Computed values

O<sub>3</sub>Rb<sub>2</sub>Sn<sub>2</sub> [No. 166]; TASK; computed difference between the minimum direct gap and the fundamental gap with the TASK functional: 0.00 eV
CaCd<sub>7</sub>Te<sub>16</sub> [No. 148]; r2SCAN+rVV10; magnetization M: 0.0 μB per atom